{"formula": "am-In₂O₃", "case": "In atom (bonded to 6 O; 2.69 Å from the defect) at interstitial H (charge -1; as a hydroxyl; nearest metals In at 2.6 Å, In at 2.7 Å, In at 2.8 Å, In at 3.5 Å and In at 3.6 Å)", "xc": "DFT (r2SCAN)", "remark": "not checked against measurements; a learned potential made the glass; the structure isn't a minimum in HSE06; it may ionize in a larger cell; metals trap two of the electrons, and in HSE06 such forms are almost never as stable as charge +1; includes a lasting rearrangement of the glass; without the cell's charged background, about 0.2 eV higher per unit of positive charge; with the core hole its sign may differ", "initial-state contribution to the In 1s binding energy shift from the average over In atoms in the defect-free film [eV]": 0.04, "In 1s binding energy shift in the initial-state approximation, relative to the same atom without the defect [eV]": 0.29}
{"formula": "amorphous In-Ga oxide (In:Ga = 3:1)", "case": "In atom (neighbours O at 2.11, 2.12, 2.14, 2.17, 2.21 and 2.57 Å; nearest metal In at 3.22 Å; 2.6 Å from the defect) at interstitial H (charge +1; as a hydroxyl; nearest metals Ga at 2.4 Å, In at 2.6 Å, In at 2.7 Å, In at 2.8 Å and In at 3.1 Å)", "xc": "DFT (r2SCAN)", "remark": "not checked against measurements; a learned potential made the glass; without the cell's charged background, about 0.2 eV higher per unit of positive charge; with the core hole its sign may differ", "initial-state contribution to the In 1s binding energy shift from the average over In atoms in the defect-free film [eV]": 0.20, "In 1s binding energy shift in the initial-state approximation, relative to the same atom without the defect [eV]": 0.27}
{"formula": "amorphous In-Ga mixed oxide with a molar In-to-Ga ratio of 2:1", "case": "In atom (bonded to 6 O; 2.40 Å from the defect) at interstitial H (charge +1; as a hydroxyl; nearest metals In at 2.4 Å, In at 2.4 Å, In at 2.7 Å, Ga at 2.7 Å and Ga at 2.9 Å)", "xc": "DFT (r2SCAN)", "remark": "not checked against measurements; a learned potential made the glass; without the cell's charged background, about 0.2 eV higher per unit of positive charge; with the core hole its sign may differ", "initial-state contribution to the In 1s binding energy shift from the average over In atoms in the defect-free film [eV]": 0.52, "In 1s binding energy shift in the initial-state approximation, relative to the same atom without the defect [eV]": 0.08}
{"formula": "amorphous indium gallium zinc oxide with an atomic ratio of In:Ga:Zn = 1:1:2", "case": "In atom (neighbours O at 2.04, 2.05, 2.07 and 2.14 Å; nearest metal Zn at 3.03 Å; 2.16 Å from the defect) at an O vacancy (charge +2; the missing O was bonded to 1 In, 1 Ga and 1 Zn; nearest metals In at 2.2 Å, Ga at 2.3 Å, Zn at 2.4 Å, Zn at 3.2 Å and Zn at 3.3 Å)", "xc": "DFT (r2SCAN)", "remark": "not checked against measurements; a learned potential made the glass; without the cell's charged background, about 0.2 eV higher per unit of positive charge; with the core hole its sign may differ", "initial-state contribution to the In 1s binding energy shift from the average over In atoms in the defect-free film [eV]": 0.90, "In 1s binding energy shift in the initial-state approximation, relative to the same atom without the defect [eV]": 0.95}
{"formula": "amorphous In-Zn mixed oxide with a molar In-to-Zn ratio of 5:1", "case": "In atom (neighbours O at 2.07, 2.13, 2.18 and 2.19 Å; H at 1.85 Å; nearest metal In at 3.15 Å; 1.85 Å from the defect) at an O vacancy holding two H (charge 0; as two H on metals; the missing O was bonded to 3 In; nearest metals In at 2.0 Å, In at 2.1 Å, In at 2.2 Å, In at 3.3 Å and Zn at 3.3 Å)", "xc": "DFT (r2SCAN)", "remark": "not checked against measurements; a learned potential made the glass; with the core hole its sign may differ", "initial-state contribution to the In 1s binding energy shift from the average over In atoms in the defect-free film [eV]": 0.63, "In 1s binding energy shift in the initial-state approximation, relative to the same atom without the defect [eV]": 0.48}
{"formula": "amorphous In-Zn mixed oxide with a molar In-to-Zn ratio of 1:2", "case": "In atom (bonded to 5 O; to 6 O without the defect; 3.68 Å from the defect) at interstitial H (charge -1; as H on metal; nearest metals Zn at 1.6 Å, Zn at 1.8 Å, Zn at 2.5 Å, In at 2.9 Å and Zn at 3.3 Å)", "xc": "DFT (r2SCAN)", "remark": "not checked against measurements; a learned potential made the glass; usually not the lowest form at this charge; without the cell's charged background, about 0.2 eV higher per unit of positive charge; with the core hole its sign may differ", "initial-state contribution to the In 1s binding energy shift from the average over In atoms in the defect-free film [eV]": 0.18, "In 1s binding energy shift in the initial-state approximation, relative to the same atom without the defect [eV]": 0.12}
{"formula": "amorphous In-Zn mixed oxide with a molar In-to-Zn ratio of 2:1", "case": "In atom (bonded to 6 O; 3.94 Å from the defect) at an O vacancy (charge +2; the missing O was bonded to 2 In and 1 Zn; nearest metals Zn at 1.5 Å, In at 2.1 Å, Zn at 2.7 Å, In at 2.9 Å and Zn at 3.1 Å)", "xc": "DFT (r2SCAN)", "remark": "not checked against measurements; a learned potential made the glass; without the cell's charged background, about 0.2 eV higher per unit of positive charge; with the core hole its sign may differ", "initial-state contribution to the In 1s binding energy shift from the average over In atoms in the defect-free film [eV]": -0.17, "In 1s binding energy shift in the initial-state approximation, relative to the same atom without the defect [eV]": 0.00}
{"formula": "amorphous indium gallium zinc oxide with an atomic ratio of In:Ga:Zn = 2:3:1", "case": "In atom (neighbours O at 2.08, 2.11, 2.16, 2.40 and 2.60 Å; H at 1.80 Å; nearest metal Zn at 3.05 Å; 1.8 Å from the defect) at interstitial H (charge -1; as H on metal; nearest metals In at 1.8 Å, Zn at 1.9 Å, Ga at 2.3 Å, In at 2.6 Å and In at 3.5 Å)", "xc": "DFT (r2SCAN)", "remark": "not checked against measurements; a learned potential made the glass; usually not the lowest form at this charge; includes a lasting rearrangement of the glass; without the cell's charged background, about 0.2 eV higher per unit of positive charge; with the core hole its sign may differ", "initial-state contribution to the In 1s binding energy shift from the average over In atoms in the defect-free film [eV]": 0.33, "In 1s binding energy shift in the initial-state approximation, relative to the same atom without the defect [eV]": 0.13}